Calculations on BaRuFeSe6 (P312, #149) with DFT-LDA yield an energy of formation of -0.50 eV per atom.

Calculations on Mg2SiSe4 (I-42m) with MS-PBEl yield an energy of formation of -0.93 eV per atom.

Calculations on GaB3N4 (Pm, #6) with HSE06 hybrid DFT yield an energy of formation of -0.76 eV per atom.

Calculations on Y4Fe4B3C (I4mm, #107) with PET-OMat-S (machine-learned potential) (remark: doubtful: it relaxed to a cell whose proportions differ from the given one's by over 8%) yield an energy of formation of -0.35 eV per atom.

With DFT (PBEsol), we obtain for TaSi3C4 (P3m1, #156) an energy of formation of -0.07 eV per atom.

With DFT (PBEsol), we obtain for Hf3CN2 (Immm, #71) an energy of formation of -1.64 eV per atom.

Calculations on AgCuIn2Te4 (I-42m, #121) with DFT (PBEsol) yield an energy of formation of -0.22 eV per atom.

Measurements on Ni2B (tetragonal, I4/mcm) find a formation enthalpy of -63.8 kJ/mol, or -0.22 eV/atom (298 K). With DFT (PBEsol), we obtain for Ni2B (P-62m, #189) an energy of formation of -0.29 eV per atom.